DD-PBE0 on HSE06 geometries run on C (Fd-3m), Mo on C's site, charge -1, spin 1/2, about D2d symmetry, nucleus: C with 4 C at 1.52 to 1.55 Å, 3.93 Å from the atom with the most spin, mean of 4 alike finished: carbon-13 contact hyperfine coupling = 3.98 MHz, dipolar ¹³C hyperfine coupling constant T (A∥ = a_iso + 2T) = 0.70 MHz, net spin within the atom's Voronoi cell = 0.004 electrons
DD-PBE0 on HSE06 geometries run on 3C-SiC, Ru-for-Si substitution, 3C polytype, charge +1, spin 1/2, about D2d symmetry, nucleus: C with 3 Si at 1.90 to 1.92 Å and 1 Ru at 1.96 Å, 1.96 Å from the atom with the most spin, mean of 4 alike finished: carbon-13 contact hyperfine coupling = -9.75 MHz, dipolar ¹³C hyperfine coupling constant T (A∥ = a_iso + 2T) = 4.03 MHz, net spin within the atom's Voronoi cell = 0.025 electrons